formula, symmetry, case, method, specific surface energy [J m-2]
Sc4ZrAg, P4/mmm, "(101) slab, 9.3 Å thick film", r²SCAN, 1.5